r2SCAN meta-GGA run on amorphous oxide with a metal composition of In:Ga:Zn = 3:2:1, 11 O atoms (those within 4 Å of the defect) at an O vacancy (charge +2; the missing O was bonded to 1 In, 2 Ga and 1 Zn; nearest metals In at 2.3 Å, Ga at 2.3 Å, Ga at 2.4 Å, Zn at 2.9 Å and Ga at 3.0 Å) (remark: not checked against measurements; a learned potential made the glass; without the cell's charged background, about 0.2 eV higher per unit of positive charge) finished: mean O 1s ΔBE (initial state, same atoms, defective minus defect-free) = 0.16 eV